Simulation summary

1. β-Si3N4(0001) with 6.0 NH2 and 6.0 NH per nm², Cl atom (in ClHSi; bonded to Si; accepting 2 H bonds from N) of the adsorbed product of the step N-H* + N-SiHCl2* → (N)2SiHCl* + HCl (earlier: SiHCl3 binds at N-H and loses Cl as HCl), coverage 0.67 per nm²: r²SCAN ΔSCF on r²SCAN+rVV10 geometries (remark: not checked against measurements; the product may have lower forms) Cl 2p3/2 binding energy shift relative to Cl bonded to Si in gas-phase SiHCl3 -3.14 eV, Cl 2p3/2 initial-state shift vs. Si-bound Cl in SiHCl3(g) -1.88 eV, final-state contribution to the Cl 2p3/2 core-level shift relative to Cl bonded to Si in gas-phase SiHCl3 -1.26 eV
2. IrAl [Pm-3m], N interstitial: r²SCAN + defect scattering theory (remark: not checked against measurements; may not be converged with the cell's size; spin-orbit coupling would change it) Δρ_0/c in the dilute limit 42.2 μΩ cm per at.%
3. OH/H-terminated Si(100)-(2×1) (one of each per dimer, all OH on the same side of the dimer row), band of the bend of OH bonded to Si (mixed with the motion of the slab's own bonds; 4 modes per cell), slab model with a cell area of 1.2 nm²: PBEsol (remark: not checked against measurements; rough, from few k-points) total in-plane IR intensity per cell (both components added) 450 km/mol
4. Ru(cyclo[CH2CHCHCHCHCH]) adsorbed on Ru(0001): optB88-vdW//rev-vdW-DF2 (remark: the same calculation in rev-vdW-DF2 missed its lab check) ΔE_f (vs. Ru(s), CH4(g), H2(g)) 5.76 eV
5. AlAs (aluminum arsenide), Ge atom occupying an Al lattice site, μ_i = μ_i(pure element) for every species: rev-vdW-DF2 with HSE06 band edges (remark: not checked against measurements) E_form (E_F at midgap) 1.29 eV, stable charge state q at midgap E_F 1 e
6. amorphous oxide of In and Ga in the atomic ratio 1:1, O atom (bonded to 1 In and 2 Ga; to 2 In and 2 Ga without the defect; 3.32 Å from the defect) at interstitial H (charge -1; as H on metal; nearest metals Ga at 1.7 Å, In at 2.0 Å, Ga at 3.3 Å, In at 3.3 Å and In at 3.4 Å): r2SCAN (remark: not checked against measurements; a learned potential made the glass; usually not the lowest form at this charge; without the cell's charged background, about 0.2 eV higher per unit of positive charge; with the core hole its sign may differ) initial-state chemical shift of the O 1s binding energy from its mean in the defect-free film -0.22 eV, change in the atom's initial-state O 1s binding energy on introducing the defect -0.14 eV
7. intermediate in the oxidative addition reaction CuCl + SiH2Cl2 → Cu(SiH2Cl)Cl2 in the gas phase, singlet spin state, has both the bonds the reaction breaks and those it forms, lies off the path: ωB97M-V//ωB97X-D3(BJ) (remark: not checked against measurements) relative enthalpy at 298 K (vs. separated reactants) -80.0 kJ mol⁻¹
8. gaseous tetrakis(trifluorophosphine)platinum (Pt(PF3)4), F atom (bonded to P; one of 12 alike), single molecule in vacuum: RPBE ΔSCF on r²SCAN+rVV10 geometries (remark: its lab check passed, but lacked some of these elements) F 1s CEBE (vs. vacuum, calibrated to one measured line) 693.60 eV, F 1s binding energy shift relative to F bonded to H in gas-phase HF -0.71 eV
9. a free-standing (110) film of 7 cation layers cut from cubic (fluorite, Fm-3m) CeO2, bare: one-shot HSE06 on r²SCAN+rVV10 orbitals and geometries (remark: not checked against measurements; the k-mesh can miss a band edge) ionization energy averaged over both surfaces 5.65 eV
10. Rh (rhodium) [Fm-3m], randomly distributed C interstitials, concentration of 5.8 per 100 host sites: r²SCAN on PBEsol geometries g(E_F), electronic density of states per atom at the Fermi level 1.3 states/(eV atom)
11. pristine tungsten (110) substrate, Si atom (in C6H15O3Si; bonded to 3 O, and to W of the surface) of reacted Si(OEt)4 (split into C6H15O3Si (on W) and C2H5O (on W)), adsorbate coverage of 0.88 per nm²: PBEsol ΔSCF on r²SCAN+rVV10 geometries (remark: not checked against measurements; other products may be lower) core-level Si 2p3/2 binding-energy shift (relative to Si bonded to 4 O in gaseous Si(OEt)4, after adding the adsorbate-free surface's work function) -1.38 eV
12. gaseous BEtCl2, name: dichloro(ethyl)borane: PBE0-D3(BJ)//ωB97X-D3(BJ) vertical IP 10.90 eV, first adiabatic ionization energy 10.13 eV
13. the reaction MoO(OH)Cl2* + H* → MoOCl2* + H2O* on Si-terminated Mo3Si(110): RPBE//rev-vdW-DF2 (remark: a lower path, on which other bonds change too, may exist; only an estimate, as no saddle converged) activation energy E_a (reference: reactants adsorbed separately) 1.44 eV
14. otherwise H-covered Si(001)-2×1, reaction GeCl4(g) → GeCl3* + Cl* (dissociative adsorption; GeCl3 goes to the Si atom and Cl to the Ge atom) at neighbouring atoms of two dimers in one row (bare Si and bare Ge), 2.36 nm² cell: r²SCAN+rVV10 ΔE_ZPE of the intrinsic activation barrier (adsorbed state → TS) -0.01 eV, ΔE_ZPE of the TS with respect to the separated reactants 0.00 eV, zero-point vibrational energy (ZPVE) correction to the adsorption energy of the reactant before it reacts 0.01 eV, ZPE contribution to the overall reaction energy, from the separated reactants to the product 0.03 eV
15. the gas-phase dissociative electron attachment e⁻ + TaMe → Ta⁻ + CH3: r²SCAN-D4//ωB97X-D3(BJ) (remark: not checked against measurements; an atom's spin-orbit lowering may be too small) thermodynamic threshold (T = 0 K) 2.27 eV
16. HfO2 (amorphous, initially bare) after HBr adsorption to a surface coverage of 7.5 per square nanometer, in-plane supercell area: 1.20 nm2: RPBE//r²SCAN+rVV10 (remark: a rebuilt layer, which a real surface needn't reach; one patch of a glass that a learned potential made) vacuum level shift relative to the unmodified surface, referenced to the electrostatic potential deep in the slab 1.16 eV
17. Th-doped Σ3 (112)[1-10] symmetric tilt grain boundary of fcc Ir, area per solute atom of 0.72 nm²: PBEsol (remark: only its sign in r2SCAN was checked against measurements) Rice-Wang ΔW_sep per solute, most favorable free-surface site on either side of the fracture (< 0 embrittling) -3.03 eV
18. rock-salt zirconium nitride [Fm-3m], Ir atom occupying a Zr lattice site: r2SCAN (remark: not checked against measurements) elastic dipole P, with P_ij = P δ_ij (positive for expansion of the host) -4.8 eV
19. Hf0.5Zr0.5O2 (polar orthorhombic Pca2₁) doped with Ba on 6.25% of the cation sublattice and charge-balanced by vacancies on 3.12% of O sites, cell and ions relaxed to zero stress, single Hf15Zr15Ba2O62 SQS cell, single-domain state, 1 along the long axis, 3 along P measured from the fluorite phase: LDA (remark: not checked against measurements) stiffness tensor element c44 86 GPa, stiffness tensor element c55 83 GPa, stiffness tensor element c66 108 GPa
20. nitrided SiO2 on Si(110), Si atom (bonded to 2 O at 1.60 to 1.61 Å and 2 N at 1.69 to 1.73 Å; 0.8 Å into the amorphous SiO2 from the interface) in a stack: HSE06 (remark: one small model of the interface) IAO-derived net atomic charge q(Si) in the ground state 1.67 e
21. α-quartz SiO2(0001) with 9.7 geminal silanols per nm², then modified (added HCl: 0.7 per nm²), recoil ejection of HCl from the surface, kick along the outward normal to the group HCl as a whole, which has no covalent bonds to the surface and whose Cl is outermost, 1.44 nm² cell at 0 K: RPBE on r²SCAN geometries (remark: not checked against measurements) single-point removal energy of neutral HCl with no geometry optimization 0.30 eV
22. (21-33) twin boundary in hcp Zr: r2SCAN (remark: not checked against measurements; r2SCAN puts another bulk phase lower; may depend on the cell's size) separation energy per unit area with respect to the crystal's relaxed free surfaces 3.00 J/m²
23. the gas-phase dissociative ionization e⁻ + Mo(CO)2(NH3) → Mo(CO)2⁺ + NH3 + 2 e⁻: B2GP-PLYP-D3(BJ)//ωB97X-D3(BJ) (remark: not checked against measurements; a ground state's spin is unsure) thermodynamic threshold (T = 0 K) 8.58 eV
24. Sc-doped wurtzite AlN with Sc on 33.3% of cation sites, confined to alternate (0001) planes, no applied stress or strain, modeled with an Al32Sc16N48 cell: r²SCAN+rVV10 unit-cell edge length a 3.250 angstrom, lattice parameter c 5.071 angstrom